Computed values

hydroxylated (101) face of α-cristobalite SiO2 with 4.9 OH nm⁻² present as single silanols, band of the torsion of OH bonded to Si (one mode per cell) at the reacting site before the step O-HfCl3* + MeNH2 → O-HfCl2(NHMe)* + HCl (earlier: HfCl4 binds at O-H and loses Cl as HCl), cell area 1.6 nm² / rev-vdW-DF2 (remark: not checked against measurements) / infrared intensity (per cell, field normal to the surface) 2.9 km/mol